Cd6ZnS7 (R3m) by PET-OMat-S (machine-learned potential) → lowest optical phonon frequency at Γ (imaginary shown as negative) 23.48 1/cm